DFT results

| crystal | symmetry | case | method | remark | calculated smallest direct gap [eV] |
|---|---|---|---|---|---|
| rhombohedral BaPbO3 (barium metaplumbate) | R-3, #148 | - | LDA | - | 1.679 |
| AlBP2 | P3m1 | +1.5% uniaxial strain along [1-100] | PBE0-1/3 | - | 3.161 |
| tetragonal Cu2BaO2 | I41/amd, #141 | at 3 GPa | WC | - | 1.479 |
| monoclinic HgCu2GeSTe2Se | Cm, #8 | using the Cu2HgSiSTe2Se cell parameters | HSE06 | doubtful | 0.556 |